DFT results

When the (110) surface of Ti3Al7 (space group C2/m) (11.2 Å film) is calculated with r2SCAN, the surface energy per unit area is 1.84 J m-2.
When As12 Cd3 Ge1 Sn5 Zn3 (space group P1) is calculated with MACE-MPA-0 (machine-learned potential), the V/N is 27.3 Å³ per atom.